DFT (PBEsol) predicts that a neutral Se vacancy (site 1 of 2) in MnSe (R-3m) (24-atom cell) (remark: not the ground state) has an average nearest-neighbor outward relaxation at the defect site of -0.678 Å and a maximum atomic displacement in the host lattice of 0.678 Å.
DFT (PBEsol) gives a neutral Ga vacancy (site 2 of 4) in Ce2NiGa10 (I4/mmm) (26-atom cell) an average nearest-neighbor outward relaxation at the defect site of -0.381 Å and a maximum atomic displacement in the host lattice of 0.651 Å.
DFT (r2SCAN) gives a neutral vacant Co site (site 4 of 4) in Ti3TaCo8 (R3m, No. 160) (36-atom supercell) (remark: doubtful) an average nearest-neighbor outward relaxation at the defect site of -0.087 Å and a maximum atomic displacement in the host lattice of 0.108 Å.
DFT (r2SCAN) gives a neutral vacant Sc site (14-fold site) in Sc4CSb2 (I4/mmm, No. 139) (35-atom supercell) (remark: doubtful: a label or description may not fit the structure that was computed) an average nearest-neighbor outward relaxation at the defect site of 0.035 Å.
DFT (r2SCAN) predicts that a neutral Ga vacancy (5-fold site) in SrRhGa3 (I4mm) (25-atom cell) has an average nearest-neighbor outward relaxation at the defect site of 0.110 Å and a maximum atomic displacement in the host lattice of 0.126 Å.
DFT (r2SCAN) predicts that a neutral vacant Si site in zinc metasilicate (Pnma, No. 62) (40-atom supercell) has an average nearest-neighbor outward relaxation at the defect site of 0.144 Å.
DFT (r2SCAN) gives a neutral vacant Ga site (site 1 of 3) in Ga3AlAsSb3 (P1, No. 1) (32-atom supercell) an average nearest-neighbor outward relaxation at the defect site of -0.232 Å and a maximum atomic displacement in the host lattice of 0.303 Å.
DFT (PBEsol) predicts that a neutral Zn-on-Ni antisite in CoNi2Zn (I4/mmm, No. 139) (32-atom supercell) has an average nearest-neighbor outward relaxation at the defect site of 0.024 Å and a maximum atomic displacement in the host lattice of 0.029 Å.